Calculated properties

We ran r²SCAN on Th3Ni3Bi4 in R3m, #160 and found that its formation enthalpy is -0.47 eV atom⁻¹.

When FeAlGe in P4/nmm, #129 is calculated with r²SCAN, the volume is 14.5 Å3/atom.

We ran r²SCAN on MgFe2Ni3Sb3 in P3m1, #156 and found that its net magnetization is 0.00 μB/atom.

We ran r2SCAN+rVV10 on NdPd2Sn in P63/mcm (no spin) and found that its volume is 20.7 Å3/atom.